Calculated properties

Formula; Symmetry; Case; Theory; Remark; Surface energy [J/m2]; experiment
In2NAs; R3m, no. 160; (11-20) surface, 5.8 Å film; DFT (PBEsol); -; 0.55; -
NbW2Mo2; Fmmm, no. 69; (010) surface, 9.0 Å film; DFT (PBE); doubtful: it includes the strain energy of another functional's geometry; 2.85; -
half-Heusler lithium zinc phosphide; -; (110) surface, 6.1 Å film; DFT (PBE); -; 0.61; -
CuBiOTe; P4/nmm, no. 129; (100) surface, 8.0 Å film; r²SCAN+rVV10; doubtful: it includes the strain energy of another functional's geometry; 0.56; -
alumina; R3m, no. 160; (11-20) surface, 10.6 Å film; rigid-ion Morse (force field); -; 2.47; Al2O3 (phase not stated): mean surface energy = 0.905 J/m² (polycrystal)
TiO2(B); C2/m; (001) surface, 12.5 Å film; DFT (PBE); doubtful: it includes the strain energy of another functional's geometry; 0.39; TiO2 (rutile, P42/mnm): mean surface energy = 2.2 J/m² (anhydrous surface)
orthorhombic NiGe; Pnma; (001) surface, 11.5 Å film; PET-OMAD-S (machine-learned potential); -; 1.48; -
cupric oxide; P4_2/mmc, no. 131; (101) surface, 7.6 Å film; LDA+U; doubtful: it includes the strain energy of another functional's geometry; 1.22; -